Task: estimate the DFT-r2SCAN result for a neutral Al vacancy (site 2 of 2) in Sc5Al3N8 [C2/m] (32-atom cell) (remark: doubtful: the moment doesn't fit the electron count, so bands are partly filled on this k-mesh).
Answer: net spin moment of the cell 1.699 μB and largest spin moment on one atom 0.231 μB

Task: estimate the DFT-PBEsol result for a neutral N vacancy (V_N) (site 2 of 8) in SnGe3Si2N8 [#6] (28-atom simulation cell) (remark: doubtful: the moment doesn't fit the electron count, so bands are partly filled on this k-mesh).
Answer: net spin moment of the cell 0.624 μB and largest spin moment on one atom 0.169 μB

Task: estimate the DFT-PBEsol result for As replacing Se (As_Se) in ordered ZnS0.75Se0.25 [#25] (substitution level 1/4) (remark: doubtful: the moment doesn't fit the electron count, so bands are partly filled on this k-mesh).
Answer: net spin moment of the cell 0.733 μB and largest spin moment on one atom 0.151 μB

Q: What does DFT-PBE give for a neutral W-on-S antisite in WSSe [P-6m2] (24-atom cell)?
A: The net spin moment of the cell is 2 μB and the largest spin moment on one atom is 1.815 μB.

Task: estimate the DFT-PBE result for a neutral Mg-on-Li antisite (site 1 of 5) in Li4Mg2SiSn [Cmm2] (32-atom cell) (remark: doubtful).
Answer: net spin moment of the cell 0.409 μB and largest spin moment on one atom 0.009 μB

Task: estimate the WC result for Zn replacing Li (Zn_Li) in LiBiCl6 [#148] (substitution level 1/4) (remark: doubtful: the moment doesn't fit the electron count, so bands are partly filled on this k-mesh).
Answer: net spin moment of the cell 0.892 μB and largest spin moment on one atom 0.040 μB

Q: What does AM05 give for a neutral Bi vacancy (V_Bi) in BiCrO3 [#155] (30-atom simulation cell)?
A: The net spin moment of the cell is 15 μB and the largest spin moment on one atom is 2.380 μB.

Q: What does DFT-r2SCAN give for vanadium replacing Ti (site 1 of 2) in BaSr2Ti3O9 [#164] (substitution level 1/9)?
A: The net spin moment of the cell is 1 μB and the largest spin moment on one atom is 0.665 μB.

Q: What does rev-vdW-DF2 give for an O substitutional (O_C) (site 1 of 2) in graphite (C) [#194] (substitution level 1/36) (remark: doubtful)?
A: The net spin moment of the cell is 0.186 μB and the largest spin moment on one atom is 0.018 μB.

Q: What does BLYP give for a neutral C vacancy (V_C) (site 3 of 5) in ordered Sn0.2Si0.8C [#156] (30-atom simulation cell) (remark: doubtful: the moment doesn't fit the electron count, so bands are partly filled on this k-mesh)?
A: The net spin moment of the cell is 0.719 μB and the largest spin moment on one atom is 0.109 μB.

Task: estimate the r²SCAN+D3(BJ) result for a neutral Al vacancy (V_Al) (site 3 of 5) in ordered AlP0.8As0.2 [#160] (30-atom simulation cell) (remark: doubtful: the moment doesn't fit the electron count, so bands are partly filled on this k-mesh).
Answer: net spin moment of the cell 2.565 μB and largest spin moment on one atom 0.253 μB

Q: What does DFT-PBE give for In replacing Zn (In_Zn) in MgCdZnTe3 [#156] (substitution level 1/4) (remark: doubtful: the moment doesn't fit the electron count, so bands are partly filled on this k-mesh)?
A: The net spin moment of the cell is 0.667 μB and the largest spin moment on one atom is 0.136 μB.